Calculated properties

According to PBEsol, ZrO2 (Pca21) has a frequency of the lowest Γ-point optical mode (negative values denote imaginary frequencies) of 124.3 cm-1, a relative permittivity ε_r (electronic contribution, averaged over directions) of 5.523 and a static refractive index n(0) averaged over directions of 2.350. Measurements on ZrO2 (phase not stated) find an electronic permittivity of 4.8 (from refractive index squared) and a refractive index of 2.19 (average index).